{"formula": "low-density a-InGaZnO4 model with ρ = 5.24 g·cm⁻³", "case": "random O atom, in the absence of defects", "xc": "r²SCAN with half a core hole", "remark": "such values missed their lab check; a learned potential made the glass", "onset energy of oxygen K-shell absorption (0.25 Mb crossing, 1 eV spectral broadening, calibrated with the measured ZnO peak, average of the 3 atoms with bonds to 1 In and 2 Ga) [eV]": 532.35, "site-averaged O K-edge XANES onset energy (8 sites with 1 In, 1 Ga, and 1 Zn nearest neighbors, 0.25 Mb cross-section criterion, 1 eV broadening, energy scale aligned with the measured ZnO peak) [eV]": 531.92, "O K-edge XAS centroid (528–548 eV, 1 eV broadening, calibrated to the measured ZnO peak, averaged over 32 sites) [eV]": 538.84, "centroid energy Ec of the O K-edge X-ray absorption spectrum (integration window 528–548 eV, 1 eV broadening, measured ZnO peak as energy calibrant, smallest value for 32 sites) [eV]": 538.28, "maximum over 32 sites of the intensity-weighted mean energy of the O K-edge absorption in the 528–548 eV range, with 1 eV broadening and calibration to the measured ZnO peak [eV]": 539.66, "1-standard-deviation spread in the center of gravity of the O K-edge absorption spectrum over 32 sites [eV]": 0.31}
{"formula": "In2O3 in the amorphous state", "case": "mean spectrum of 8 random O atoms, pristine, quenched model 3, 1 eV broadening, energies calibrated against the measured ZnO peak", "xc": "LAK with a full core hole on r²SCAN geometries", "remark": "such values missed their lab check; a learned potential made the glass", "O K-edge onset energy (σ = 0.25 Mb) [eV]": 531.37, "O K-edge XAS intensity-weighted average energy (IWAE, 528–548 eV) [eV]": 538.29, "O K-edge XAS peak position (1st of 2 peaks) [eV]": 533.3, "hν at the 2nd of 2 O K-edge absorption maxima [eV]": 537.9}
{"formula": "amorphous In-Ga-Zn-O (In:Ga:Zn = 2:1:1)", "case": "O atom (of a hydroxyl; neighbours Zn at 1.97 Å (which has 4 O), Zn at 2.02 Å (4 O), In at 2.24 Å (6 O); H at 1.006 Å; 1.01 Å from the defect) at interstitial H (charge +1; as a hydroxyl; nearest metals Zn at 2.2 Å, Ga at 2.4 Å, Zn at 2.4 Å, In at 2.6 Å and In at 2.8 Å), 1 eV line broadening, absolute energy scale set by the measured peak of ZnO", "xc": "r²SCAN with a full core hole", "remark": "such values missed their lab check; a learned potential made the glass", "O K-edge onset energy (σ = 0.25 Mb) [eV]": 533.98, "O K-edge XAS intensity-weighted average energy (IWAE, 528–548 eV) [eV]": 539.40, "oxygen K-shell absorption peak energy Ep (only peak) [eV]": 539.3}
{"formula": "amorphous In-Ga-Zn-O (In:Ga:Zn = 5:1:6)", "case": "O atom (neighbours In at 2.10 Å (which has 5 O), In at 2.10 Å (5 O), In at 2.19 Å (5 O), In at 2.60 Å (6 O)), pristine, quenched model 1, 1 eV broadening, energies calibrated against the measured ZnO peak", "xc": "r²SCAN with half a core hole", "remark": "such values missed their lab check; a learned potential made the glass", "O K-edge onset energy (σ = 0.25 Mb) [eV]": 531.16, "O K-edge XAS intensity-weighted average energy (IWAE, 528–548 eV) [eV]": 538.50, "O K-edge XAS peak position (1st of 4 peaks) [eV]": 533.0, "hν at the 2nd of 4 O K-edge absorption maxima [eV]": 537.7, "O K-edge XANES peak position (peak 3 of 4) [eV]": 539.7, "O K-edge NEXAFS peak position (4th of 4) [eV]": 542.5}
{"formula": "amorphous indium-gallium oxide (3:1 In:Ga)", "case": "O atom (of a hydroxyl; neighbours In at 2.12 Å (which has 5 O), In at 2.28 Å (6 O), In at 2.30 Å (6 O); H at 0.987 Å; 0.99 Å from the defect) at interstitial H (charge +1; as a hydroxyl; nearest metals In at 2.4 Å, Ga at 2.7 Å, In at 2.7 Å, In at 2.8 Å and In at 2.9 Å), 1 eV line broadening, absolute energy scale set by the measured peak of ZnO", "xc": "r²SCAN with a full core hole", "remark": "such values missed their lab check; a learned potential made the glass", "O K-edge onset energy (σ = 0.25 Mb) [eV]": 533.38, "O K-edge XAS intensity-weighted average energy (IWAE, 528–548 eV) [eV]": 539.33, "oxygen K-shell absorption peak energy Ep (only peak) [eV]": 536.9}
{"formula": "amorphous In-Ga-Zn-O (In:Ga:Zn = 3:1:1)", "case": "O atom (neighbours Ga at 1.84 Å (which has 4 O), In at 2.12 Å (5 O), In at 2.15 Å (6 O)), pristine, quenched model 2, 1 eV broadening, energies calibrated against the measured ZnO peak", "xc": "LAK with a full core hole on r²SCAN geometries", "remark": "such values missed their lab check; a learned potential made the glass", "O K-edge onset energy (σ = 0.25 Mb) [eV]": 531.85, "O K-edge XAS intensity-weighted average energy (IWAE, 528–548 eV) [eV]": 538.48, "O K-edge XAS peak position (1st of 4 peaks) [eV]": 533.9, "hν at the 2nd of 4 O K-edge absorption maxima [eV]": 536.2, "O K-edge XANES peak position (peak 3 of 4) [eV]": 541.7, "O K-edge NEXAFS peak position (4th of 4) [eV]": 545.1}
{"formula": "Ga2O3 in the amorphous state", "case": "O atom (neighbours Ga at 1.77 Å (which has 4 O), Ga at 1.80 Å (5 O)), pristine, quenched model 4, 1 eV broadening, energies calibrated against the measured ZnO peak", "xc": "r²SCAN with a full core hole", "remark": "such values missed their lab check; a learned potential made the glass", "O K-edge onset energy (σ = 0.25 Mb) [eV]": 531.93, "O K-edge XAS intensity-weighted average energy (IWAE, 528–548 eV) [eV]": 538.78, "O K-edge XAS peak position (1st of 3 peaks) [eV]": 533.7, "hν at the 2nd of 3 O K-edge absorption maxima [eV]": 539.4, "O K-edge XANES peak position (peak 3 of 3) [eV]": 544.2}
{"formula": "amorphous In-Ga-Zn-O (In:Ga:Zn = 4:2:3)", "case": "O atom (neighbours Ga at 1.82 Å (which has 4 O), In at 2.06 Å (5 O), In at 2.15 Å (5 O)), pristine, quenched model 4, 1 eV broadening, energies calibrated against the measured ZnO peak", "xc": "r²SCAN with half a core hole", "remark": "such values missed their lab check; a learned potential made the glass", "O K-edge onset energy (σ = 0.25 Mb) [eV]": 531.71, "O K-edge XAS intensity-weighted average energy (IWAE, 528–548 eV) [eV]": 539.07, "O K-edge XAS peak position (1st of 3 peaks) [eV]": 536.0, "hν at the 2nd of 3 O K-edge absorption maxima [eV]": 538.0, "O K-edge XANES peak position (peak 3 of 3) [eV]": 542.3}
{"formula": "amorphous In-Ga-Zn-O (In:Ga:Zn = 5:1:3)", "case": "O atom (neighbours In at 2.08 Å (which has 5 O), In at 2.16 Å (6 O), In at 2.19 Å (5 O), In at 2.33 Å (6 O); 2.54 Å from the defect) at an O vacancy (charge 0; the missing O was bonded to 3 In and 1 Zn; nearest metals Zn at 1.6 Å, In at 2.0 Å, In at 2.2 Å, In at 2.4 Å and In at 3.6 Å), 1 eV line broadening, absolute energy scale set by the measured peak of ZnO", "xc": "r²SCAN with half a core hole", "remark": "such values missed their lab check; a learned potential made the glass; it may ionize in a larger cell", "O K-edge onset energy (σ = 0.25 Mb) [eV]": 531.00, "O K-edge XAS intensity-weighted average energy (IWAE, 528–548 eV) [eV]": 538.42, "O K-edge XAS peak position (1st of 3 peaks) [eV]": 532.4, "hν at the 2nd of 3 O K-edge absorption maxima [eV]": 538.1, "O K-edge XANES peak position (peak 3 of 3) [eV]": 541.7}
{"formula": "amorphous In-Ga-Zn-O (In:Ga:Zn = 10:1:1)", "case": "O atom (neighbours In at 2.08 Å (which has 5 O), In at 2.11 Å (6 O), In at 2.16 Å (6 O)), pristine, quenched model 2, 1 eV broadening, energies calibrated against the measured ZnO peak", "xc": "LAK with a full core hole on r²SCAN geometries", "remark": "such values missed their lab check; a learned potential made the glass", "O K-edge onset energy (σ = 0.25 Mb) [eV]": 531.01, "O K-edge XAS intensity-weighted average energy (IWAE, 528–548 eV) [eV]": 538.23, "O K-edge XAS peak position (1st of 2 peaks) [eV]": 533.3, "hν at the 2nd of 2 O K-edge absorption maxima [eV]": 537.4}
{"formula": "amorphous In-Ga-Zn-O (In:Ga:Zn = 1:1:4)", "case": "O atom (neighbours Ga at 1.83 Å (which has 4 O), Zn at 2.00 Å (4 O), Ga at 2.07 Å (5 O), Zn at 2.07 Å (5 O)), defect-free cell from quench 2, reconstructed into a lower-energy geometry, 1 eV spectral smearing, energy scale anchored to the experimental peak of ZnO", "xc": "LAK with a full core hole on r²SCAN geometries", "remark": "such values missed their lab check; a learned potential made the glass", "O K-edge onset energy (σ = 0.25 Mb) [eV]": 532.60, "O K-edge XAS intensity-weighted average energy (IWAE, 528–548 eV) [eV]": 538.85, "O K-edge XAS peak position (1st of 3 peaks) [eV]": 534.7, "hν at the 2nd of 3 O K-edge absorption maxima [eV]": 541.0, "O K-edge XANES peak position (peak 3 of 3) [eV]": 545.1}
{"formula": "amorphous indium-zinc oxide (1:3 In:Zn)", "case": "O atom (neighbours Zn at 1.88 Å (which has 4 O), Zn at 1.91 Å (4 O), Zn at 1.96 Å (4 O)), pristine, quenched model 1, 1 eV broadening, energies calibrated against the measured ZnO peak", "xc": "LAK with a full core hole on r²SCAN geometries", "remark": "such values missed their lab check; a learned potential made the glass", "O K-edge onset energy (σ = 0.25 Mb) [eV]": 531.55, "O K-edge XAS intensity-weighted average energy (IWAE, 528–548 eV) [eV]": 538.69, "O K-edge XAS peak position (1st of 2 peaks) [eV]": 533.8, "hν at the 2nd of 2 O K-edge absorption maxima [eV]": 537.1}
{"formula": "amorphous In-Ga-Zn oxide (In:Ga:Zn = 2:1:2)", "case": "O atom (neighbours Ga at 1.92 Å (which has 5 O), Zn at 2.00 Å (4 O), In at 2.04 Å (5 O)), defect-free, quenched sample 2, 1 eV broadening, energy scale calibrated to ZnO's measured peak", "xc": "r²SCAN with a full core hole", "remark": "such values missed their lab check; a learned potential made the glass", "O K-edge onset energy (σ = 0.25 Mb) [eV]": 531.43, "O K-edge XAS intensity-weighted average energy (IWAE, 528–548 eV) [eV]": 538.72, "O K-edge XAS peak position (1st of 5 peaks) [eV]": 534.5, "hν at the 2nd of 5 O K-edge absorption maxima [eV]": 537.7, "O K-edge XANES peak position (peak 3 of 5) [eV]": 540.0, "O K-edge NEXAFS peak position (4th of 5) [eV]": 544.6}
{"formula": "amorphous In-Ga-Zn-O (In:Ga:Zn = 1:3:6)", "case": "O atom (neighbours Zn at 1.86 Å (which has 4 O), Zn at 1.90 Å (4 O), Zn at 1.92 Å (4 O)), pristine, quenched model 1, 1 eV broadening, energies calibrated against the measured ZnO peak", "xc": "LAK with a full core hole on r²SCAN geometries", "remark": "such values missed their lab check; a learned potential made the glass", "O K-edge onset energy (σ = 0.25 Mb) [eV]": 531.49, "O K-edge XAS intensity-weighted average energy (IWAE, 528–548 eV) [eV]": 538.34, "O K-edge XAS peak position (1st of 3 peaks) [eV]": 534.2, "hν at the 2nd of 3 O K-edge absorption maxima [eV]": 536.8, "O K-edge XANES peak position (peak 3 of 3) [eV]": 542.8}
{"formula": "amorphous In-Ga-Zn-O (In:Ga:Zn = 3:1:2)", "case": "O atom (neighbours In at 2.13 Å (which has 6 O), In at 2.15 Å (6 O), In at 2.18 Å (5 O)), pristine, quenched model 2, 1 eV broadening, energies calibrated against the measured ZnO peak", "xc": "LAK with a full core hole on r²SCAN geometries", "remark": "such values missed their lab check; a learned potential made the glass", "O K-edge onset energy (σ = 0.25 Mb) [eV]": 530.74, "O K-edge XAS intensity-weighted average energy (IWAE, 528–548 eV) [eV]": 537.78, "O K-edge XAS peak position (1st of 3 peaks) [eV]": 533.0, "hν at the 2nd of 3 O K-edge absorption maxima [eV]": 534.9, "O K-edge XANES peak position (peak 3 of 3) [eV]": 538.9}
{"formula": "amorphous In-Ga-Zn-O (In:Ga:Zn = 1:1:2)", "case": "O atom (neighbours Zn at 1.91 Å (which has 4 O), Zn at 1.92 Å (5 O), In at 2.14 Å (6 O)), pristine, quenched model 4, 1 eV broadening, energies calibrated against the measured ZnO peak", "xc": "r²SCAN with half a core hole", "remark": "such values missed their lab check; a learned potential made the glass", "O K-edge onset energy (σ = 0.25 Mb) [eV]": 531.34, "O K-edge XAS intensity-weighted average energy (IWAE, 528–548 eV) [eV]": 538.56, "O K-edge XAS peak position (1st of 2 peaks) [eV]": 534.4, "hν at the 2nd of 2 O K-edge absorption maxima [eV]": 540.7}
{"formula": "amorphous In-Ga-Zn-O (In:Ga:Zn = 1:3:2)", "case": "O atom (neighbours Ga at 1.87 Å (which has 4 O), Ga at 1.92 Å (3 O), In at 2.09 Å (5 O); 2.3 Å from the defect) at an O vacancy (charge 0; the missing O was bonded to 1 In, 1 Ga and 1 Zn; nearest metals Ga at 1.4 Å, Zn at 1.6 Å, In at 2.4 Å, Ga at 3.1 Å and In at 3.4 Å), 1 eV line broadening, absolute energy scale set by the measured peak of ZnO", "xc": "r²SCAN with a full core hole", "remark": "such values missed their lab check; a learned potential made the glass", "O K-edge onset energy (σ = 0.25 Mb) [eV]": 531.50, "O K-edge XAS intensity-weighted average energy (IWAE, 528–548 eV) [eV]": 538.66, "O K-edge XAS peak position (1st of 3 peaks) [eV]": 534.5, "hν at the 2nd of 3 O K-edge absorption maxima [eV]": 539.1, "O K-edge XANES peak position (peak 3 of 3) [eV]": 546.4}
{"formula": "amorphous In-Ga-Zn oxide (In:Ga:Zn = 4:1:1)", "case": "O atom (neighbours Zn at 1.97 Å (which has 4 O), Zn at 2.06 Å (4 O), In at 2.13 Å (6 O), In at 2.14 Å (6 O)), defect-free, quenched sample 3, 1 eV broadening, energy scale calibrated to ZnO's measured peak", "xc": "LAK with a full core hole on r²SCAN geometries", "remark": "such values missed their lab check; a learned potential made the glass", "O K-edge onset energy (σ = 0.25 Mb) [eV]": 531.80, "O K-edge XAS intensity-weighted average energy (IWAE, 528–548 eV) [eV]": 538.57, "O K-edge XAS peak position (1st of 4 peaks) [eV]": 533.7, "hν at the 2nd of 4 O K-edge absorption maxima [eV]": 536.9, "O K-edge XANES peak position (peak 3 of 4) [eV]": 539.2, "O K-edge NEXAFS peak position (4th of 4) [eV]": 546.1}
{"formula": "amorphous indium-gallium oxide (1:1 In:Ga)", "case": "O atom (neighbours Ga at 1.85 Å (which has 5 O), In at 2.01 Å (5 O), In at 2.25 Å (6 O)), pristine, quenched model 1, 1 eV broadening, energies calibrated against the measured ZnO peak", "xc": "LAK with a full core hole on r²SCAN geometries", "remark": "such values missed their lab check; a learned potential made the glass", "O K-edge onset energy (σ = 0.25 Mb) [eV]": 531.45, "O K-edge XAS intensity-weighted average energy (IWAE, 528–548 eV) [eV]": 538.46, "O K-edge XAS peak position (1st of 4 peaks) [eV]": 534.0, "hν at the 2nd of 4 O K-edge absorption maxima [eV]": 536.2, "O K-edge XANES peak position (peak 3 of 4) [eV]": 541.2, "O K-edge NEXAFS peak position (4th of 4) [eV]": 546.8}
{"formula": "amorphous indium-zinc oxide (1:1 In:Zn)", "case": "O atom (neighbours Zn at 2.07 Å (which has 4 O), In at 2.13 Å (5 O), In at 2.14 Å (5 O), In at 2.14 Å (5 O); 2.26 Å from the defect) at an O vacancy (charge +2; the missing O was bonded to 4 In; nearest metals In at 2.3 Å, In at 2.3 Å, In at 2.3 Å, In at 2.5 Å and In at 3.3 Å), 1 eV line broadening, absolute energy scale set by the measured peak of ZnO", "xc": "r²SCAN with half a core hole", "remark": "such values missed their lab check; a learned potential made the glass; the structure isn't a minimum in HSE06; includes a lasting rearrangement of the glass", "O K-edge onset energy (σ = 0.25 Mb) [eV]": 531.21, "O K-edge XAS intensity-weighted average energy (IWAE, 528–548 eV) [eV]": 538.46, "O K-edge XAS peak position (1st of 2 peaks) [eV]": 534.0, "hν at the 2nd of 2 O K-edge absorption maxima [eV]": 540.0}